Computed values

HSE06+D3 run on NiTa2O6 (P42/mnm) (remark: D3 may have made this false) finished: high-frequency dielectric constant ε_∞ = 4.78
PBE+D3 run on chalcopyrite ZnGeP2 (I-42d) finished: high-frequency dielectric constant ε_∞ = 11.9; vs measured: electronic permittivity 10.07 (chalcopyrite)